Within DFT-r2SCAN, Ge$_{5}$SSe$_{3}$Te (R3m, No. 160) (under 6 GPa pressure) is found to have a volume of 21.1 Å³/atom.
magnesium beryllium zinc selenide (MgBeZn$_{2}$Se$_{4}$) (P3m1, No. 156) was studied in DFT-PBEsol, where its mean electron mass equals 0.14 m_e.